First-principles data

Compound & Case & Theory & Remark & Quadrupole coupling C_Q of ¹⁷O [MHz] \\
\hline
amorphous InGaZnO4 & O atom (bonded to 1 In, 1 Ga and 1 Zn; 3.14 Å from the defect) at an O vacancy holding one H (charge -1; as H on metal; the missing O was bonded to 1 In, 1 Ga and 1 Zn; nearest metals Zn at 2.0 Å, In at 2.1 Å, Ga at 2.2 Å, Ga at 2.6 Å and Ga at 2.9 Å) & HSE06 on r²SCAN geometries & such values missed their lab check; a learned potential made the glass; it may ionize in a larger cell; metals trap two of the electrons, and in HSE06 such forms are almost never as stable as charge +1 & 4.95 \\